Simulation summary

| formula | symmetry | functional | result |
|---|---|---|---|
| Ga4GeSb2Te | I-42m | r2SCAN+rVV10 | field gradient Vzz (Ga) 9.25 ×10²¹ V/m²; field gradient's asymmetry (Ga) 0.69; quadrupole coupling size (Ga) 38.2 MHz; highest NQR line (Ga) 20.6 MHz; field gradient Vzz (Ge) -1.14 ×10²¹ V/m²; field gradient's asymmetry (Ge) 0.00 |
| SrTa3Se6 | P63/mcm | r2SCAN+rVV10 | resistivity times mean free path along worst axis 93.0 ×10⁻¹⁶ Ω m² |
| Cu2PdSr8 | C2/m | r2SCAN+rVV10 | density 3.30 g/cm³ |
| As2Fe4Zr | P4_2/mnm | DFT-r2SCAN | magnetisation 1.16 T; spin polarisation at Fermi level -52 % |
| AsCdKO4 | R-3 | DFT-r2SCAN | energy above hull 0.0 meV/atom; cohesive energy 3.94 eV/atom; density 4.04 g/cm³ |
| Pt2ScZn4 | P4_2/mnm | DFT-r2SCAN | formation energy -0.6 eV/atom |
| ErNaO2 | C2/c | r2SCAN shifted to the HSE06 gap | refractive index at 589 nm (nearly perpendicular to the bc plane) 1.81; refractive index at 589 nm (along b) 1.84; refractive index at 589 nm (at 8° from c) 1.86 |
| Ca2Pd17 | R-3m | DFT-r2SCAN | mean Bader charge (Ca) 1.48 e; mean Bader charge (Pd) -0.17 e |